DFT results

We ran GLLB-SC on SnPbSSe (space group Amm2) (-3% axial strain in the [100] direction) and found that its harmonic mean of the directional hole effective masses is 0.177 m_e.
When InScO$_{3}$ (space group R3c) (+1% biaxial (10$\bar{1}$0) strain at constant perpendicular cell length) is calculated with RPBE, the calculated smallest direct gap is 2.398 eV.
We ran PBE on In3ClBr2 (space group P-6m2) (remark: doubtful) and found that its CBM effective mass is 0.19 m_e.
When Ti$_{3}$ZrSi$_{3}$Ge (space group Pm) is calculated with PET-OMat-S (machine-learned potential), the modulus of rigidity (Hill average) is 82.82 GPa and the E$_{Hill}$ is 207.0 GPa.
We ran PBEsol on Cu$_{6}$RhIr (space group P$\bar{6}$m2) ((0001) plane strained biaxially by +2.4%) and found that its unit-cell parameter a is 5.290 angstrom, its cell parameter along the c axis is 4.104 angstrom, its mass per unit volume is 11.29 g/cc, its avg. NN distance r$_{NN}$ is 2.552 angstrom, its shortest Cu nearest-neighbour distance is 2.546 angstrom and its largest Cu–ligand distance in the first coordination shell is 2.690 angstrom.
When CdI2-type MgI2 (space group P-3m1) (+1.6% biaxial strain in the (0001) plane, other dimensions held) is calculated with optB88-vdW, the elastic strain energy is 3.471 meV per atom and the average of the two in-plane principal stresses (tension taken as positive) is 0.932 GPa.
When In$_{8}$CuZnMn$_{2}$ (space group P422) is calculated with PW91, the electronic DOS in a window of about ±0.4 eV centered on the Fermi energy is 0.540 states/eV per atom, the spin polarization around the Fermi energy is -1.90 % and the highest spin moment of any atom is 3.498 μB.
We ran PET-OMAD-S (machine-learned potential) on PbSi$_{5}$ (space group P2/m) and found that its modulus of rigidity (Hill average) is 35.49 GPa, its E$_{Hill}$ is 91.28 GPa, its polycrystalline Poisson's ratio ν (Hill average) is 0.286, its polycrystalline longitudinal elastic wave velocity v$_{l}$ is 5.270 km s⁻¹, its transverse wave speed c$_{T}$ in a polycrystalline solid is 2.886 km s⁻¹ and its Debye temperature Θ$_{D}$ from the average sound velocity is 339.0 K.